{"compound": "gaseous SeMe(CF3)", "system": "name: methyl(trifluoromethyl)selenium", "method": "ωB97M-V//ωB97X-D3(BJ)", "weight of Se-centered 4p orbitals in the vertical-ionization hole orbital [%]": 91, "RMS radius of the orbital vacated by vertical ionization [angstrom]": 1.5}
{"compound": "gaseous Se(NHMe)2", "system": "name: bis(methylamido)selenium", "method": "ωB97M-V//ωB97X-D3(BJ)", "weight of Se-centered 4p orbitals in the vertical-ionization hole orbital [%]": 74, "weight of N-centered 2p orbitals in the vertical-ionization hole orbital [%]": 17, "weight of H-centered 1s orbitals in the vertical-ionization hole orbital [%]": 6, "RMS radius of the orbital vacated by vertical ionization [angstrom]": 1.7}
{"compound": "gaseous SeMe(SH)", "system": "name: methyl(sulfanyl)selenium", "method": "ωB97M-V//ωB97X-D3(BJ)", "weight of Se-centered 4p orbitals in the vertical-ionization hole orbital [%]": 88, "weight of H-centered 1s orbitals in the vertical-ionization hole orbital [%]": 6, "RMS radius of the orbital vacated by vertical ionization [angstrom]": 1.6}
{"compound": "gaseous SeI2", "system": "name: selenium diiodide", "method": "ωB97M-V//ωB97X-D3(BJ)", "weight of Se-centered 4p orbitals in the vertical-ionization hole orbital [%]": 58, "weight of I-centered 5p orbitals in the vertical-ionization hole orbital [%]": 41, "RMS radius of the orbital vacated by vertical ionization [angstrom]": 2.1}
{"compound": "gaseous Se(OEt)", "system": "name: ethoxoselenium", "method": "ωB97M-V//ωB97X-D3(BJ)", "weight of Se-centered 4p orbitals in the vertical-ionization hole orbital [%]": 92, "weight of O-centered 2p orbitals in the vertical-ionization hole orbital [%]": 5, "RMS radius of the orbital vacated by vertical ionization [angstrom]": 1.4}
{"compound": "gaseous SeH(OMe)", "system": "name: hydrido(methoxo)selenium", "method": "ωB97M-V//ωB97X-D3(BJ)", "weight of Se-centered 4p orbitals in the vertical-ionization hole orbital [%]": 88, "weight of O-centered 2p orbitals in the vertical-ionization hole orbital [%]": 8, "RMS radius of the orbital vacated by vertical ionization [angstrom]": 1.5}
{"compound": "gaseous SeMe(SiH3)", "system": "name: methyl(silyl)selenium", "method": "ωB97M-V//ωB97X-D3(BJ)", "weight of Se-centered 4p orbitals in the vertical-ionization hole orbital [%]": 89, "weight of H-centered 1s orbitals in the vertical-ionization hole orbital [%]": 9, "RMS radius of the orbital vacated by vertical ionization [angstrom]": 1.6}